Computed values

tetragonal ordered Al0.5Ga0.5As (P-4m2, tetragonal), (001) biaxial strain, ε = +0.8% by DFT-PBEsol → strain perpendicular to the (001) plane -0.777 %
tetragonal Ag2PbSnTe4 (silver lead tin telluride) (I-4, tetragonal), (001) biaxial strain, ε = +1.6% by DFT-PBEsol → strain perpendicular to the (001) plane -2.390 %
InGa3Al2N6 (P-4m2), +1.5% biaxial strain in the (001) plane by DFT-PBE → strain perpendicular to the (001) plane -1.692 %
tetragonal Sr2TiNbO6 (strontium titanium niobium oxide) (P4/mmm, tetragonal), (001) biaxial strain, ε = +1% by DFT-PBEsol → strain perpendicular to the (001) plane -0.524 %
tetragonal LaCuOS (P4/nmm, tetragonal), (001) biaxial strain, ε = -2% by DFT-PBEsol → strain perpendicular to the (001) plane 2.196 %
YInN2 (P4/mmm), +2% biaxial strain in the (001) plane by DFT-PBEsol → strain perpendicular to the (001) plane -1.260 %
BaCaTi2O6 (P4/mmm), +0.75% biaxial strain in the (001) plane by DFT-PBEsol → strain perpendicular to the (001) plane -0.455 %
Cd3SiO5 (P4/nmm), +0.5% biaxial strain in the (001) plane by DFT-PBEsol → strain perpendicular to the (001) plane -0.640 %